Simulation summary

- SrRe4Si2 in Cmmm, NSP calculation: GGA-PBE formation energy -0.21 eV per atom
- HfSe2S in Pnma: r2SCAN+rVV10 volume 22.3 Å³ per atom
- Nd5Tl3 in I4/mcm: GGA-PBE (remark: 4f moments left out) magnetic moment 0.00 μB per atom
- CeSc3Al4 in R-3m: r²SCAN density 3.83 g/cm³, cohesive energy 4.21 eV/atom, states at Fermi level 0.35 per eV per atom
- Li2AlCrO4 in Pc: r2SCAN+U magnetic moment 0.00 μB per atom
- KNaCl2 in R-3m: r2SCAN+rVV10 formation energy -2.20 eV per atom
- ZrIr2 in Fd-3m: r²SCAN formation energy -0.74 eV per atom
- YAuO2 in R-3m: r²SCAN volume 16.5 Å³ per atom